Relaxed structures from a DFT study of these cases:
- H2 adsorbed on Cu2O(100) with 5.6 bridging OH per nm² (a model of copper's native oxide), carrying the product of O-H* + MoO2(acac)2 → O-MoO2(acac)* + Hacac
- the reaction MoO2(acac)* + H2 → MoHO2* + Hacac on Cu2O(100) with 5.6 bridging OH per nm² (a model of copper's native oxide), carrying the product of O-H* + MoO2(acac)2 → O-MoO2(acac)* + Hacac
- the reaction MoO2(acac)* + H2 → MoHO(OH)(acac)* on Cu2O(100) with 5.6 bridging OH per nm² (a model of copper's native oxide), carrying the product of O-H* + MoO2(acac)2 → O-MoO2(acac)* + Hacac

They can include metastable forms and reference structures, such as a clean host or a free molecule. Learned potentials proposed many of the starting structures, and made any amorphous part.

A slab (C5Cu64H24MoO44), relaxed in r2SCAN+rVV10 with the first 56 atoms held:
138
Lattice="11.9648 0 0 0 11.9648 0 0 0 27.5" pbc="T T F"
H 2.984 0.804 6.008
H 8.967 0.816 6.012
H 5.975 3.802 6.002
H 11.955 3.81 6.005
H 2.991 6.791 6.003
H 8.97 6.787 6
H -0.001 9.783 6.015
H 5.982 9.79 6.003
O 5.976 2.989 6.521
O 11.957 2.994 6.521
O 2.989 5.976 6.522
O 8.971 5.975 6.521
O 5.98 8.975 6.521
O 11.962 8.967 6.53
O 2.984 11.954 6.526
O 8.966 11.963 6.525
Cu 1.565 0.014 7.71
Cu 4.402 0.014 7.711
Cu 7.549 0.019 7.712
Cu 10.384 0.017 7.71
Cu 1.411 3.013 7.706
Cu 4.558 3.011 7.706
Cu 7.394 3.013 7.707
Cu 10.54 3.014 7.707
Cu 1.57 6.001 7.706
Cu 4.406 5.999 7.708
Cu 7.552 5.999 7.706
Cu 10.388 6.001 7.708
Cu 1.416 8.988 7.714
Cu 4.563 8.997 7.706
Cu 7.397 8.995 7.708
Cu 10.542 8.988 7.713
O 5.975 0.001 8.656
O 2.984 2.988 8.651
O 8.967 2.99 8.653
O 5.98 5.982 8.652
O 11.962 5.983 8.652
O 2.992 8.972 8.655
O 8.968 8.971 8.656
O 11.957 11.963 8.655
Cu 2.983 1.487 9.714
Cu 5.978 1.505 9.71
Cu 8.969 1.488 9.714
Cu 11.958 1.503 9.708
Cu 2.985 4.491 9.708
Cu 5.98 4.481 9.716
Cu 8.97 4.493 9.71
Cu 11.96 4.482 9.714
Cu 2.989 7.469 9.715
Cu 5.978 7.486 9.708
Cu 8.969 7.469 9.718
Cu 11.961 7.485 9.71
Cu 2.986 10.476 9.71
Cu 5.977 10.464 9.718
Cu 8.969 10.476 9.71
Cu 11.958 10.46 9.715
O 5.959 2.991 10.793
O 11.959 2.989 10.787
O 3.025 5.977 10.79
O 8.992 5.978 10.791
O 5.957 8.97 10.79
O 11.947 8.971 10.792
O 2.948 11.961 10.792
O 9.011 11.962 10.786
Cu 4.474 0.007 11.82
Cu 7.516 0.007 11.847
Cu 1.48 2.969 11.87
Cu 4.467 2.973 11.875
Cu 7.452 3.006 11.869
Cu 10.469 3.012 11.861
Cu 1.535 5.984 11.864
Cu 4.513 5.951 11.879
Cu 7.516 5.96 11.882
Cu 10.491 5.98 11.855
Cu 7.442 8.95 11.873
Cu 10.46 8.947 11.871
Cu 1.471 8.979 11.87
Cu 4.461 8.991 11.863
Cu 1.48 11.952 11.902
Cu 10.466 11.953 11.904
O 5.994 0.047 12.851
O 2.968 2.957 12.945
O 8.966 3.015 12.917
O 6.021 5.932 12.942
O 0.029 5.993 12.916
O 8.954 8.939 12.924
O 2.963 8.985 12.935
O 11.951 11.943 12.98
Cu 8.961 1.38 13.766
Cu 5.923 1.605 13.849
Cu 5.873 10.44 13.831
Cu 8.913 10.569 13.778
Cu 3.106 1.396 13.908
Cu 0.003 1.564 13.899
Cu 0.039 4.419 13.861
Cu 5.997 4.397 13.942
Cu 2.988 4.544 13.869
Cu 9.042 4.572 13.888
Cu 3.002 7.397 13.862
Cu 9.064 7.379 13.885
Cu 5.926 7.5 13.879
Cu 0.02 7.557 13.882
Cu 0.007 10.37 13.922
Cu 3.091 10.55 13.895
O 5.693 8.96 14.947
O 2.978 5.972 15.046
O 8.914 11.962 14.997
O 5.824 2.98 15.089
O 11.959 3.005 15.051
O 9.125 5.977 15.093
O 11.953 8.95 15.103
O 3.217 11.951 15.093
H 3.804 5.964 15.545
H 9.993 5.956 15.517
H 4.107 11.936 15.484
H 0.804 2.997 15.576
H 0.816 8.948 15.6
H 6.331 9.101 15.666
H 6.519 2.867 15.756
O 6.19 11.723 15.77
Mo 7.771 0.018 16.445
H 7.898 7.188 16.639
O 7.56 9.88 16.907
O 7.672 1.623 17.004
C 7.657 7.638 17.61
C 8.179 9.034 17.649
H 6.569 7.651 17.702
O 9.283 11.648 17.852
H 8.091 7.015 18.39
C 9.284 9.367 18.429
C 9.805 10.658 18.464
H 11.815 11.304 18.537
H 6.125 11.468 18.627
H 9.766 8.591 19.005
H 6.592 11.937 18.974
C 11.046 10.969 19.238
H 11.413 10.11 19.794
H 10.852 11.801 19.917

A slab (C5Cu64H22MoO44), relaxed in r2SCAN+rVV10 with the first 56 atoms held:
136
Lattice="11.9648 0 0 0 11.9648 0 0 0 27.5" pbc="T T F"
H 2.984 0.804 6.008
H 8.967 0.816 6.012
H 5.975 3.802 6.002
H 11.955 3.81 6.005
H 2.991 6.791 6.003
H 8.97 6.787 6
H -0.001 9.783 6.015
H 5.982 9.79 6.003
O 5.976 2.989 6.521
O 11.957 2.994 6.521
O 2.989 5.976 6.522
O 8.971 5.975 6.521
O 5.98 8.975 6.521
O 11.962 8.967 6.53
O 2.984 11.954 6.526
O 8.966 11.963 6.525
Cu 1.565 0.014 7.71
Cu 4.402 0.014 7.711
Cu 7.549 0.019 7.712
Cu 10.384 0.017 7.71
Cu 1.411 3.013 7.706
Cu 4.558 3.011 7.706
Cu 7.394 3.013 7.707
Cu 10.54 3.014 7.707
Cu 1.57 6.001 7.706
Cu 4.406 5.999 7.708
Cu 7.552 5.999 7.706
Cu 10.388 6.001 7.708
Cu 1.416 8.988 7.714
Cu 4.563 8.997 7.706
Cu 7.397 8.995 7.708
Cu 10.542 8.988 7.713
O 5.975 0.001 8.656
O 2.984 2.988 8.651
O 8.967 2.99 8.653
O 5.98 5.982 8.652
O 11.962 5.983 8.652
O 2.992 8.972 8.655
O 8.968 8.971 8.656
O 11.957 11.963 8.655
Cu 2.983 1.487 9.714
Cu 5.978 1.505 9.71
Cu 8.969 1.488 9.714
Cu 11.958 1.503 9.708
Cu 2.985 4.491 9.708
Cu 5.98 4.481 9.716
Cu 8.97 4.493 9.71
Cu 11.96 4.482 9.714
Cu 2.989 7.469 9.715
Cu 5.978 7.486 9.708
Cu 8.969 7.469 9.718
Cu 11.961 7.485 9.71
Cu 2.986 10.476 9.71
Cu 5.977 10.464 9.718
Cu 8.969 10.476 9.71
Cu 11.958 10.46 9.715
O 8.985 -0.001 10.79
O 5.982 2.99 10.793
O 11.951 2.989 10.79
O 3.011 5.976 10.788
O 9.005 5.978 10.787
O 5.957 8.968 10.789
O 11.949 8.971 10.791
O 2.951 11.962 10.793
Cu 4.468 11.946 11.834
Cu 1.472 0.004 11.89
Cu 10.432 0.008 11.921
Cu 1.478 2.972 11.865
Cu 4.482 2.968 11.861
Cu 7.478 2.99 11.869
Cu 10.471 2.983 11.88
Cu 1.526 5.972 11.867
Cu 4.508 5.958 11.86
Cu 7.525 5.968 11.869
Cu 10.503 5.981 11.853
Cu 1.474 8.983 11.866
Cu 4.456 8.967 11.858
Cu 7.448 8.97 11.867
Cu 10.459 8.984 11.864
Cu 7.491 11.952 11.858
O 2.979 2.961 12.926
O 8.975 2.973 12.947
O 6.02 5.94 12.912
O 0.029 5.975 12.93
O 2.964 8.98 12.936
O 8.957 9.024 12.92
O 5.976 11.911 12.886
O 11.941 0.023 12.966
Cu 5.926 1.539 13.817
Cu 9.09 4.571 13.849
Cu 9.052 7.445 13.846
Cu 5.863 10.319 13.822
Cu 8.904 10.654 13.791
Cu 3.095 1.403 13.896
Cu 8.839 1.37 13.854
Cu 0.017 1.589 13.916
Cu 0.038 4.404 13.883
Cu 6.022 4.391 13.886
Cu 3.004 4.54 13.862
Cu 2.995 7.391 13.861
Cu 5.946 7.489 13.882
Cu 0.052 7.558 13.863
Cu 0.014 10.41 13.895
Cu 3.083 10.545 13.898
O 5.903 2.954 15.013
O 2.987 5.964 15.041
O 9.179 6.014 15.01
O 5.75 8.908 15.016
O 8.763 0.005 15.109
O 0.004 3.007 15.099
O 0.018 8.973 15.052
O 3.172 11.958 15.081
H 10.061 6.057 15.404
H 3.813 5.974 15.543
H 4.036 11.953 15.525
H 6.668 2.808 15.594
H 0.827 3.001 15.603
H 0.834 8.985 15.568
H 6.466 9 15.67
O 6.021 0.005 16.145
H 8.889 4.314 16.633
Mo 7.653 11.653 16.556
O 7.744 9.952 16.713
O 7.909 1.893 16.805
H 7.264 4.442 17.249
C 8.272 4.106 17.51
C 8.251 2.64 17.768
H 8.631 4.68 18.362
O 8.139 11.827 18.511
C 8.582 2.13 19.039
C 8.496 0.789 19.344
H 8.883 2.819 19.814
H 9.641 11.53 20.638
C 8.815 0.275 20.709
H 7.956 11.688 21.095
H 9.078 1.076 21.396
